Simulation summary

Compound, Case, Theory, Remark, Shortest Ge-Ge bond distance [Å], Longest Ge–Ge bond [Å], Ge–C bond length to the adsorbate [Å]
"OH- and H-passivated Ge(100)-2×1 (one of each per dimer, OH lining one side of the row and H the other)", "surface Ge atom (bonded to 3 Ge, and to C of the adsorbate; 1.5 Å below the adsorbate-free surface's top heavy atom) beside reacted ZnEt2 (split into C2H6OZn (with OH from the slab, on O) and C2H5 (on Ge)), 0.78 nm⁻² coverage", r2SCAN+rVV10, other products may be lower, 2.45, 2.50, 1.98